First-principles data

Within LAK on r²SCAN geometries, Si (Fd-3m) with Te on 3.12% of the Si sites (1.5×10²¹ cm⁻³) (periodic array of neutral dopants, at the undoped r2SCAN lattice, no spin-orbit coupling) (remark: not checked against measurements) is found to have a valence-band shift ΔE$_{v}$ relative to the undoped crystal, aligned at the host cores of -0.169 eV, a spectral weight retained by the valence band edge of 97 %, a proportion of the VBM wavefunction residing on Te of 5.5 %, a change in CBM energy due to doping, with the host atom cores as reference of -0.342 eV, a spectral weight retained by the conduction band edge of 71 % and a Te contribution to the conduction band minimum of 14 %.

4H-SiC (P63mc) with a substitutional N concentration of 3.0×10²¹/cm³ (6.25% of C lattice sites) (periodic array of neutral dopants, site beside 4 Si (quasi-cubic), at the undoped r2SCAN lattice, site symmetry 3m, no spin-orbit coupling) was studied in LAK on r²SCAN geometries (remark: not checked against measurements; another form is close in energy, and other methods may prefer it), where its valence-band shift ΔE$_{v}$ relative to the undoped crystal, aligned at the host cores equals -0.084 eV, its spectral weight retained by the valence band edge equals 93 % and its proportion of the VBM wavefunction residing on N equals 1.0 %.

Si3Ge (P-4m2) with Al on 1.04% of the Si sites (3.8×10²⁰ cm⁻³) (ordered alloy, periodic array of neutral dopants, site beside 2 Si and 2 Ge, at the undoped r2SCAN lattice, site symmetry mm2, no spin-orbit coupling) was studied in DFT-r2SCAN (remark: not checked against measurements; another form is close in energy, and other methods may prefer it), where its valence-band shift ΔE$_{v}$ relative to the undoped crystal, aligned at the host cores equals 0.069 eV, its spectral weight retained by the valence band edge equals 95 %, its proportion of the VBM wavefunction residing on Al equals 1.7 %, its change in CBM energy due to doping, with the host atom cores as reference equals 0.025 eV, its spectral weight retained by the conduction band edge equals 99 % and its Al contribution to the conduction band minimum equals 0.4 %.

C-doped Ge (Fd-3m, 3.4×10²⁰ cm⁻³, 0.781 at.% substitutional C) (periodic array of neutral dopants, at the undoped r2SCAN lattice, no spin-orbit coupling, conduction band edge taken at L) was studied in DFT-r2SCAN (remark: not checked against measurements), where its valence-band shift ΔE$_{v}$ relative to the undoped crystal, aligned at the host cores equals -0.010 eV, its spectral weight retained by the valence band edge equals 98 %, its proportion of the VBM wavefunction residing on C equals 0.6 %, its change in CBM energy due to doping, with the host atom cores as reference equals -0.058 eV, its spectral weight retained by the conduction band edge equals 92 % and its C contribution to the conduction band minimum equals 0.9 %.